[r2SCAN with HSE06 band edges] YNi/3C-SiC(110) interface (remark: this method failed its lab check): electron barrier = 0.47 eV, hole barrier = 1.75 eV
[r2SCAN+rVV10 with HSE06 band edges] Pm-3m YMg(110) on P-4m2 Si3Ge(112) [diamond structure (110)] (remark: this method failed a lab check: a barrier's change between two metals on one substrate): electron barrier = 0.28 eV, hole barrier = 0.55 eV
[r2SCAN+rVV10 with HSE06 band edges] YGe(001)/BP(110) (remark: this method failed a lab check: a barrier's change between two metals on one substrate): electron barrier = 1.30 eV, hole barrier = 0.65 eV
[r2SCAN with HSE06 band edges] MoN/AlGaN2(000-1) interface (remark: this method failed its lab check): electron barrier = 2.60 eV, hole barrier = 1.58 eV
[r2SCAN+rVV10 with HSE06 band edges] P21/m MoTe2(001) on R-3m B6As(01-12) (remark: this method failed a lab check: a barrier's change between two metals on one substrate): electron barrier = 1.12 eV, hole barrier = 2.27 eV
[r2SCAN with hybrid band edges] Si with an a-Lu0.8Ti0.2O1.6 overlayer (remark: a learned potential made the glass; this method failed its lab check): electron barrier = 1.556 eV, hole barrier = 2.899 eV
[r2SCAN+rVV10 with HSE06 band edges] ScPt3(100)/GeS(100) (remark: this method failed a lab check: a barrier's change between two metals on one substrate): electron barrier = 0.87 eV, hole barrier = 0.82 eV
[r2SCAN+rVV10 with HSE06 band edges] Ta5Si3(110)/ZnTe(110) (remark: this method failed a lab check: a barrier's change between two metals on one substrate): electron barrier = 0.98 eV, hole barrier = 1.05 eV